First-principles data

compound, space group, case, method, "near-Fermi-level density of states (DOS, window half-width ≈ 0.2 eV) [states/eV per atom]"
Ir7Sb, "Fm-3m, #225", in the Pt7Sb lattice, DFT-PBEsol, 0.838
Au4AgSb, C2/m, -, DFT-r2SCAN, 0.298